r²SCAN+rVV10 run on Rb5KCl6 (C2/m, No. 12) finished: rubidium 4p occupation number per atom = 6.0, occupied Rb 4p band centre relative to the VBM = -8.14 eV, potassium 3p occupation number per atom = 6.0, occupied K 3p band centre relative to the VBM = -10.87 eV, chlorine 3p occupation number per atom = 5.8, occupied Cl 3p band centre relative to the VBM = -0.34 eV
r2SCAN meta-GGA run on Co2Ni (Pnma) finished: bulk modulus B_0 = 218 GPa
r²SCAN+SOC run on pachnolite (NaCaAlF6·H2O) finished: valence-band spin-splitting energy = 0.00 meV, α (VB spin splitting) = 0.00 eV Å, SOC-induced conduction-band spin splitting = 0.00 meV, linear spin-splitting coefficient of the conduction band = 0.00 eV Å
r2SCAN meta-GGA run on SrLaOsO6 (P-31c, No. 163) finished: abs(m_spin) on Os (SOC) = 0.40 μ_B, net spin magnetisation including spin-orbit coupling = 0.92 μB per formula unit